Computed values

When orthorhombic Hf3Ti2In (Cmmm) (P = 1.5 GPa) is calculated with MS-PBEl, the cell volume per atom is 19.9 Å³/atom.
We ran hybrid DFT (HSE06) on rhombohedral La2CoGe (R3m) (constrained to the La2CoSi lattice) and found that its frequency of the lowest Γ-point optical mode (negative values denote imaginary frequencies) is 65.46 cm-1.
When tetragonal ZrSi3C4 (P-4m2) is calculated with DFT-PBEsol (remark: doubtful), the orientationally averaged electronic relative permittivity ε_r,∞ is 10.68 and the directionally averaged long-wavelength refractive index is 3.268.
When hexagonal YTi3 (P63/mmc) is calculated with DFT (r2SCAN), the cell volume per atom is 20.8 Å³/atom.
We ran r²SCAN+SOC on rhombohedral InRhF6 (R-3) and found that its cell volume per atom is 13.1 Å³/atom.
We ran DFT-PBEsol on rhombohedral Ga7P2N2Sb3 (R3m) and found that its E_f is 0.02 eV per atom.
When CuHg2BSe2S2 (Pmn21) is calculated with SevenNet-l3i5 (machine-learned potential), the E_f is -0.19 eV per atom.
When ScGa2AlN4 (Cmmm) (+3% biaxial strain in the (010) plane, other dimensions held) is calculated with mBEEF, the E_strain is 27.10 meV atom⁻¹ and the avg. in-plane stress (+ = tension) is 11.87 GPa.
We ran hybrid DFT (HSE06) on triclinic K2Sb2SSe3 (P1) and found that its E_f is -0.78 eV per atom.
We ran r²SCAN-L on tetragonal SrMgO2 (P4/nmm) and found that its electron band mass is 0.57 m₀.
We ran TPSS on rhombohedral Zr2N (R-3m) and found that its N(E) within ~0.2 eV of E_F is 0.710 states/eV per atom and its avg. Fermi velocity v_F is 3.859 10⁵ m/s.
When orthorhombic CrIrSe (Cmcm) is calculated with HSE06+D3(BJ), the cell volume per atom is 16.5 Å³/atom.